Simulation summary

| Crystal | Case | Functional | Remark | Result |
|---|---|---|---|---|
| O diffusion along the Σ9 (114)[1-10] symmetric tilt grain boundary in fcc Au | - | RPBE | the same calculation in r2SCAN missed its lab check | relative energy of substitutional O, referenced to the most stable O state there 0.14 eV; energy of interstitial O above the most favourable O configuration there 0.00 eV |
| O diffusion along the coincidence interface of Ir(111) with bcc Ta(110) | matched at 6:5 surface cells, rotated by 19.5°, Ta strained by 0.8% and -1.3% | DFT (r2SCAN) | this method missed its lab check; an idealized interface; metastable, as the host can rebuild around the defect | relative energy of substitutional O, referenced to the most stable O state there 0.28 eV |
| O diffusion along the Σ7 (0001) twist grain boundary in hcp Ru | - | RPBE | the same calculation in r2SCAN missed its lab check | relative energy of substitutional O, referenced to the most stable O state there 0.48 eV; energy of interstitial O above the most favourable O configuration there 0.00 eV |
| O diffusion along the Σ5(210)[001] symmetric tilt GB in bcc Nb | - | DFT (r2SCAN) | this method missed its lab check | relative energy of substitutional O, referenced to the most stable O state there 1.31 eV; energy of interstitial O above the most favourable O configuration there 0.00 eV |
| O lattice diffusion in face-centred cubic Ir | - | RPBE | the same calculation in r2SCAN missed its lab check | relative energy of substitutional O, referenced to the most stable O state there 0.00 eV; energy of interstitial O above the most favourable O configuration there 0.42 eV |